* RbPaF6 [Cmme]: r2SCAN mass density 4.96 g/cm^3, formation energy ΔE_cp relative to the most competing phases -37 meV/atom, cohesive energy per atom 5.45 eV/atom